DFT results

* K4MgCl6 in No. 167: r2SCAN meta-GGA E_form -2.24 eV per atom
* RbBr3 in No. 4: r²SCAN+rVV10 E_form -1.04 eV per atom; vs observed: RbBr3 (Pnma): formation enthalpy -100 kcal/mol (298 K)
* NaPbSbS3 in No. 8: r²SCAN+rVV10 E_form -0.74 eV per atom
* Cd2O(OH)2 in No. 164: r2SCAN meta-GGA E_form -1.16 eV per atom
* YCdTe in No. 129: r2SCAN meta-GGA E_form -0.95 eV per atom
* PtGaSi in No. 216: r2SCAN meta-GGA E_form -0.54 eV per atom
* 3R-AgCoO2: r²SCAN+U E_form -0.94 eV per atom
* RbNbS2 in No. 160: r2SCAN meta-GGA E_form -1.34 eV per atom